DFT results

Task: estimate the r2SCAN result for Pd₄PtInGe in P4/mmm, No. 123.
Answer: density of states at the Fermi level with spin-orbit coupling 0.30 per eV per atom

Task: estimate the r²SCAN+rVV10 result for NiPdTe₄ in P2/m, No. 10.
Answer: density of states at the Fermi level with spin-orbit coupling 0.49 per eV per atom

Q: What does r2SCAN give for TiTa₂Mo₅ in I4/mmm, No. 139?
A: The density of states at the Fermi level with spin-orbit coupling is 0.66 per eV per atom.

Task: estimate the r2SCAN result for La₂FeIr₄P₃ in P4̄m2, No. 115.
Answer: density of states at the Fermi level with spin-orbit coupling 0.33 per eV per atom and binding energy per atom relative to free atoms (SOC included) 5.77 eV atom⁻¹